compound	functional	remark	shortest distance to an Mo atom at the most stable adsorption site [Å]	adsorption height at the most stable site, measured from the clean surface's topmost atom [Å]	Bader charge q in the most favorable site [e]	absolute Hirshfeld spin moment of the adatom at its most stable site [μ_B]
a single W adatom on Mo(110) with Pb in a quarter of its top layer	r²SCAN+rVV10	the adatom is metastable, as it's lower once it enters or rearranges the surface; the added element's arrangement is assumed	2.43	1.01	-0.14	0.00